DFT results

hexagonal ScAgSn (space group P-62m), r2SCAN structure / PBEsol + Boltzmann transport with a constant mean free path (remark: not checked against measurements) / three-axis-averaged transverse orbital Δρ/ρ(0) at Bℓ = 100 T nm (ℓ the mean free path): 1.5 % / three-axis-averaged transverse orbital Δρ/ρ(0) at Bℓ = 1000 T nm (ℓ the mean free path): 56 % / ordinary (orbital) longitudinal magnetoresistance averaged over three axes at a field–mean-free-path product of 100 T nm: 0.53 % / ordinary (orbital) longitudinal magnetoresistance averaged over three axes at a field–mean-free-path product of 1000 T nm: 12 %
orthorhombic BaZn5 (space group Cmcm), r2SCAN structure, axes c < b < a / HSE06 + Boltzmann transport with a constant mean free path (remark: not checked against measurements) / three-axis-averaged transverse orbital Δρ/ρ(0) at Bℓ = 100 T nm (ℓ the mean free path): 3.8 % / three-axis-averaged transverse orbital Δρ/ρ(0) at Bℓ = 1000 T nm (ℓ the mean free path): 76 % / ordinary (orbital) longitudinal magnetoresistance averaged over three axes at a field–mean-free-path product of 100 T nm: 1.4 % / ordinary (orbital) longitudinal magnetoresistance averaged over three axes at a field–mean-free-path product of 1000 T nm: 23 %
oP10-chromium tetraboride, r2SCAN structure, axes c < a < b / HSE06 + Boltzmann transport with a constant mean free path (remark: not checked against measurements) / three-axis-averaged transverse orbital Δρ/ρ(0) at Bℓ = 100 T nm (ℓ the mean free path): 2.5 % / three-axis-averaged transverse orbital Δρ/ρ(0) at Bℓ = 1000 T nm (ℓ the mean free path): 93 % / ordinary (orbital) longitudinal magnetoresistance averaged over three axes at a field–mean-free-path product of 100 T nm: 0.73 % / ordinary (orbital) longitudinal magnetoresistance averaged over three axes at a field–mean-free-path product of 1000 T nm: 13 %
orthorhombic K4P3 (space group Cmcm), r2SCAN structure, axes a < b < c / r2SCAN + Boltzmann transport with a constant mean free path (remark: not checked against measurements; without dispersion, so weakly bound layers or chains may lie too far apart) / three-axis-averaged transverse orbital Δρ/ρ(0) at Bℓ = 100 T nm (ℓ the mean free path): 0.40 % / three-axis-averaged transverse orbital Δρ/ρ(0) at Bℓ = 1000 T nm (ℓ the mean free path): 32 % / ordinary (orbital) longitudinal magnetoresistance averaged over three axes at a field–mean-free-path product of 100 T nm: 0.15 % / ordinary (orbital) longitudinal magnetoresistance averaged over three axes at a field–mean-free-path product of 1000 T nm: 7.6 %
orthorhombic NiPd2Te2 (space group Ibam), r2SCAN structure, axes c < a < b / PBEsol + Boltzmann transport with a constant mean free path (remark: not checked against measurements) / three-axis-averaged transverse orbital Δρ/ρ(0) at Bℓ = 100 T nm (ℓ the mean free path): 4.4 % / three-axis-averaged transverse orbital Δρ/ρ(0) at Bℓ = 1000 T nm (ℓ the mean free path): 77 % / ordinary (orbital) longitudinal magnetoresistance averaged over three axes at a field–mean-free-path product of 100 T nm: 1.8 % / ordinary (orbital) longitudinal magnetoresistance averaged over three axes at a field–mean-free-path product of 1000 T nm: 28 %
orthorhombic La2Sn5 (space group Cmmm), r2SCAN structure, axes a < c < b / HSE06 + Boltzmann transport with a constant mean free path (remark: not checked against measurements) / three-axis-averaged transverse orbital Δρ/ρ(0) at Bℓ = 100 T nm (ℓ the mean free path): 11 % / three-axis-averaged transverse orbital Δρ/ρ(0) at Bℓ = 1000 T nm (ℓ the mean free path): 190 % / ordinary (orbital) longitudinal magnetoresistance averaged over three axes at a field–mean-free-path product of 100 T nm: 5.8 % / ordinary (orbital) longitudinal magnetoresistance averaged over three axes at a field–mean-free-path product of 1000 T nm: 50 %
monoclinic BaPt2Ga2 (space group P21/c), r2SCAN structure, axes b < c < a / r2SCAN + SOC + Boltzmann transport with a constant mean free path (remark: not checked against measurements) / three-axis-averaged transverse orbital Δρ/ρ(0) at Bℓ = 100 T nm (ℓ the mean free path): 2.3 % / three-axis-averaged transverse orbital Δρ/ρ(0) at Bℓ = 1000 T nm (ℓ the mean free path): 69 % / ordinary (orbital) longitudinal magnetoresistance averaged over three axes at a field–mean-free-path product of 100 T nm: 1.0 % / ordinary (orbital) longitudinal magnetoresistance averaged over three axes at a field–mean-free-path product of 1000 T nm: 21 %
hexagonal Zr3Cu4Ge2 (space group P-62m), r2SCAN structure / HSE06 + Boltzmann transport with a constant mean free path (remark: not checked against measurements) / three-axis-averaged transverse orbital Δρ/ρ(0) at Bℓ = 100 T nm (ℓ the mean free path): 2.5 % / three-axis-averaged transverse orbital Δρ/ρ(0) at Bℓ = 1000 T nm (ℓ the mean free path): 77 % / ordinary (orbital) longitudinal magnetoresistance averaged over three axes at a field–mean-free-path product of 100 T nm: 0.79 % / ordinary (orbital) longitudinal magnetoresistance averaged over three axes at a field–mean-free-path product of 1000 T nm: 10 %
Ti2AlN MAX phase, r2SCAN structure / r2SCAN + Boltzmann transport with a constant mean free path (remark: not checked against measurements) / three-axis-averaged transverse orbital Δρ/ρ(0) at Bℓ = 100 T nm (ℓ the mean free path): 1.0 % / three-axis-averaged transverse orbital Δρ/ρ(0) at Bℓ = 1000 T nm (ℓ the mean free path): 33 % / ordinary (orbital) longitudinal magnetoresistance averaged over three axes at a field–mean-free-path product of 100 T nm: 0.41 % / ordinary (orbital) longitudinal magnetoresistance averaged over three axes at a field–mean-free-path product of 1000 T nm: 11 %
hexagonal LaMg4Cu (space group P-62m), r2SCAN structure / LAK + Boltzmann transport with a constant mean free path (remark: not checked against measurements) / three-axis-averaged transverse orbital Δρ/ρ(0) at Bℓ = 100 T nm (ℓ the mean free path): 4.7 % / three-axis-averaged transverse orbital Δρ/ρ(0) at Bℓ = 1000 T nm (ℓ the mean free path): 93 % / ordinary (orbital) longitudinal magnetoresistance averaged over three axes at a field–mean-free-path product of 100 T nm: 2.6 % / ordinary (orbital) longitudinal magnetoresistance averaged over three axes at a field–mean-free-path product of 1000 T nm: 37 %
orthorhombic Nb7B6C3 (space group Cmmm), r2SCAN structure, axes a < c < b / PBEsol + Boltzmann transport with a constant mean free path (remark: not checked against measurements) / three-axis-averaged transverse orbital Δρ/ρ(0) at Bℓ = 100 T nm (ℓ the mean free path): 5.5 % / three-axis-averaged transverse orbital Δρ/ρ(0) at Bℓ = 1000 T nm (ℓ the mean free path): 110 % / ordinary (orbital) longitudinal magnetoresistance averaged over three axes at a field–mean-free-path product of 100 T nm: 2.5 % / ordinary (orbital) longitudinal magnetoresistance averaged over three axes at a field–mean-free-path product of 1000 T nm: 27 %
T′-La2PdO4, r2SCAN structure / LAK + Boltzmann transport with a constant mean free path (remark: not checked against measurements; it has a gap, or nearly one, in some functional, so may be no metal) / three-axis-averaged transverse orbital Δρ/ρ(0) at Bℓ = 100 T nm (ℓ the mean free path): 1.4 % / three-axis-averaged transverse orbital Δρ/ρ(0) at Bℓ = 1000 T nm (ℓ the mean free path): 41 % / ordinary (orbital) longitudinal magnetoresistance averaged over three axes at a field–mean-free-path product of 100 T nm: 0.99 % / ordinary (orbital) longitudinal magnetoresistance averaged over three axes at a field–mean-free-path product of 1000 T nm: 9.3 %